DFT results

According to r2SCAN+rVV10, the reaction O-AlBr2* + H → O-AlBr* + HBr (ligand's removal by a hydrogen atom; following O-H* + AlBr3 → O-AlBr2* + HBr; the grafted Al is bonded to one O and one OH of the surface) on α-cristobalite SiO2(101) with a single-silanol density of 4.9 nm⁻² (calculated in a cell of 1.63 square nanometers) (remark: so low a frequency is only rough) has a lower bound on the transition state's imaginary frequency of 43 cm-1. According to r2SCAN+rVV10, the etch step (*Si)2(*SiH)SiF + HF(g) + H2O(g) → (*Si)2SiF2 + *SiH2 + H2O(g) (HF breaking the Si-Si dimer bond, with H2O as the proton's relay) on H-terminated Si(100)-(2×1), one H per dimer atom (simulation cell with a 1.18 nm² cross-section parallel to the surface) has a lower bound on the transition state's imaginary frequency of 381 cm-1.